First-principles data

Calculations on Na<sub>K</sub><sup>0</sup> (site 1 of 2) in monoclinic K<sub>2</sub>NaGaI<sub>4</sub> (P2/m) (pure-element reservoirs, 32-atom supercell) with AM05 (remark: doubtful: it includes the strain energy of another functional's geometry) yield a formation energy of 0.5 eV.

With MACE-MPA-0 (machine-learned potential), we obtain for v<sub>O</sub><sup>0</sup> (next to 1 Ca and 1 Sn) in trigonal Ba<sub>3</sub>CaSn<sub>2</sub>O<sub>9</sub> (P-3m1) (pure-element reservoirs, 30-atom supercell) a formation energy of 0.1 eV.

With SevenNet-0+D3(BJ) (machine-learned potential), we obtain for Cu<sub>i</sub><sup>0</sup> in tetragonal Rb<sub>2</sub>CuF<sub>5</sub> (P4/mmm) (pure-element reservoirs, 32-atom supercell) a formation energy of -2.0 eV.

With DFT-LDA, we obtain for a neutral As vacancy (site 2 of 4) in B5SbAs4 (R3m) (30-atom cell, from the pure elements) (remark: doubtful: it includes the strain energy of another functional's geometry) a formation energy of 5.9 eV.

With DFT-LDA, we obtain for a neutral Se vacancy (site 2 of 2) in Se2S (P21) (48-atom cell, S-rich) (remark: doubtful: it includes the strain energy of another functional's geometry) a formation energy of 1.5 eV.

With r2SCAN meta-GGA, we obtain for N<sub>C</sub><sup>0</sup> in monoclinic Ta<sub>4</sub>CN (C2/m) (pure-element reservoirs, 36-atom supercell) a formation energy of -0.5 eV.

With MS0, we obtain for Ta<sub>Si</sub><sup>0</sup> (next to 1 Nb, 5 Si, 1 Ta and 3 W) in orthorhombic TaNbWSi<sub>6</sub> (Fmm2) (pure-element reservoirs, 27-atom supercell) (remark: doubtful: it includes the strain energy of another functional's geometry) a formation energy of 1.6 eV.

With DFT (PBEsol), we obtain for Te<sub>Ge</sub><sup>0</sup> in trigonal Y<sub>3</sub>GeTe<sub>2</sub> (P-3m1) (pure-element reservoirs, 24-atom supercell) a formation energy of -0.8 eV.

With MACE-MPA-0 (machine-learned potential), we obtain for Pd<sub>Ni</sub><sup>0</sup> in rhombohedral PdNi<sub>3</sub>GeSi<sub>3</sub> (R3) (pure-element reservoirs, 32-atom supercell) a formation energy of 0.1 eV.

Calculations on As<sub>i</sub><sup>0</sup> in rhombohedral AgAsO<sub>3</sub> (R-3) (pure-element reservoirs, 30-atom supercell) with MACE-MPA-0 (machine-learned potential) yield a formation energy of 1.8 eV.

Calculations on a neutral Mg vacancy (6-fold site) in Mg2SiGeO6 (P1) (30-atom cell, from the pure elements) with DFT (PBEsol) yield a formation energy of 5.3 eV.

Calculations on Se<sub>i</sub><sup>0</sup> in rhombohedral Y<sub>8</sub>PSe<sub>4</sub>S<sub>3</sub> (R-3m) (pure-element reservoirs, 32-atom supercell) with r2SCAN meta-GGA yield a formation energy of 2.6 eV.

With DFT (PBEsol), we obtain for B<sub>i</sub><sup>0</sup> in cubic NbMo<sub>15</sub> (Pm-3m) (in the niobium-rich limit, using a cell of 32 atoms) a formation energy of 1.8 eV.

With WC, we obtain for v<sub>N</sub><sup>0</sup> in trigonal Zr<sub>6</sub>CN (P-31c) (pure-element reservoirs, 32-atom supercell) (remark: doubtful: it includes the strain energy of another functional's geometry) a formation energy of 4.7 eV.

With HSE06 hybrid DFT, we obtain for v<sub>S</sub><sup>0</sup> (5-fold site) in orthorhombic KThCuS<sub>3</sub> (Cmcm) (pure-element reservoirs, 36-atom supercell) (remark: doubtful: it includes the strain energy of another functional's geometry) a formation energy of 4.3 eV.

Calculations on Po<sub>Cd</sub><sup>0</sup> in cubic CdPo (F-43m) (in the cadmium-rich limit, using a cell of 32 atoms) with MS1 (remark: doubtful: it includes the strain energy of another functional's geometry) yield a formation energy of 3.0 eV.

With revTPSS, we obtain for Al<sub>P</sub><sup>0</sup> (site 2 of 3) in orthorhombic InAlB<sub>2</sub>P<sub>4</sub> (Pmm2) (pure-element reservoirs, 32-atom supercell) (remark: doubtful: it includes the strain energy of another functional's geometry) a formation energy of 1.1 eV.

Calculations on a neutral S-on-As antisite in AgCu2AsS4 (I-42m) (40-atom cell, from the pure elements) with DFT (PBEsol) yield a formation energy of 1.8 eV.

With HSE06 hybrid DFT, we obtain for a neutral Cd vacancy (site 3 of 4) in Cd4Hg3Te7 (Imm2) (28-atom cell, from the pure elements) (remark: doubtful: it includes the strain energy of another functional's geometry) a formation energy of 3.3 eV.

Calculations on Y<sub>i</sub><sup>0</sup> in monoclinic Y<sub>3</sub>Zn<sub>11</sub> (C2/m) (in the yttrium-rich limit, using a cell of 28 atoms) with r2SCAN meta-GGA yield a formation energy of 2.2 eV.

Calculations on v<sub>Zn</sub><sup>0</sup> (site 1 of 2) in orthorhombic Zr<sub>5</sub>Zn<sub>2</sub>Sn (Fmmm) (pure-element reservoirs, 32-atom supercell) with DFT (PBEsol) yield a formation energy of 1.5 eV.

Calculations on Ti<sub>Nb</sub><sup>0</sup> (next to 4 Cu, 8 Nb and 2 Ti) in tetragonal TiNb<sub>2</sub>Cu (P4mm) (pure-element reservoirs, 32-atom supercell) with DFT (PBEsol) yield a formation energy of -0.2 eV.

Calculations on Y<sub>Cu</sub><sup>0</sup> in rhombohedral YNiCuZn (R3m) (pure-element reservoirs, 32-atom supercell) with DFT (PBEsol) yield a formation energy of 1.1 eV.

With SCAN, we obtain for H<sub>i</sub><sup>0</sup> in tetragonal Sr<sub>2</sub>SnSb<sub>2</sub> (P4/mbm) (pure-element reservoirs, 30-atom supercell) (remark: doubtful: it includes the strain energy of another functional's geometry) a formation energy of 0.2 eV.